DFT results

Q: What does GGA-PBEsol give for L12 Au3Ni (Pm-3m) (remark: doubtful)?
A: The density of states within about 0.2 eV of the Fermi level is 0.614 states/eV per atom.

Task: estimate the GGA-PBEsol result for Ni replacing Co (NiCo) in RhCo (P-6m2) (under +2% of biaxial strain in the (0001) plane, 8.33% Ni).
Answer: lattice constant a 2.672 Å, lattice constant c 4.088 Å, mean distance from the doped site to its 12 nearest neighbours 2.620 Å and change in volume per atom 0.043 %